When SrGeV2O8 (C2/m, No. 12) is calculated with r²SCAN, the gap slope with pressure is 27.7 meV/GPa, the computed gap slope with log volume is -1.58 eV, the computed least direct gap slope with log volume is -0.39 eV and the hydrostatic bulk modulus is 56.9 GPa.
We ran r²SCAN on post-aragonite SrCO3 and found that its gap slope with pressure is 6.1 meV/GPa, its computed gap slope with log volume is -0.42 eV, its computed least direct gap slope with log volume is -0.74 eV and its hydrostatic bulk modulus is 67.9 GPa. In the lab, SrCO3 (strontianite, Pnma) shows a bulk modulus of 58 GPa (diamond-anvil direct volume measurement).
We ran r2SCAN+U on Ba4CrSn3O12 (Im-3m, No. 229) and found that its gap slope with pressure is 6.5 meV/GPa, its computed gap slope with log volume is -1.05 eV, its log moment slope with log volume is 0.79 and its hydrostatic bulk modulus is 162 GPa.
When MgCo2(PO4)2 (P21/c, No. 14) is calculated with r2SCAN+U, the gap slope with pressure is -10.3 meV/GPa, the computed gap slope with log volume is 0.83 eV, the computed least direct gap slope with log volume is 0.85 eV, the log moment slope with log volume is 0.01 and the hydrostatic bulk modulus is 80.2 GPa.
When Nb-1212 (Sr2GdCu2NbO8) (I4/mcm, No. 140) is calculated with r²SCAN, the gap slope with pressure is 2.6 meV/GPa, the computed gap slope with log volume is -0.37 eV, the computed least direct gap slope with log volume is 0.28 eV, the log moment slope with log volume is 0.07 and the hydrostatic bulk modulus is 140 GPa.
When Rb3As (P63/mmc, No. 194) is calculated with r2SCAN+rVV10, the gap slope with pressure is 65.8 meV/GPa, the computed gap slope with log volume is -0.88 eV, the computed least direct gap slope with log volume is -1.34 eV and the hydrostatic bulk modulus is 13.3 GPa.
When Y3O4Br (Cmcm) is calculated with r²SCAN, the gap slope with pressure is 28.7 meV/GPa, the computed gap slope with log volume is -3.21 eV, the computed least direct gap slope with log volume is -3.21 eV and the hydrostatic bulk modulus is 112 GPa.
When Nd2O2Te (I4/mmm) is calculated with r²SCAN (remark: 4f levels left out), the gap slope with pressure is 26.9 meV/GPa, the computed gap slope with log volume is -2.08 eV and the hydrostatic bulk modulus is 77.3 GPa.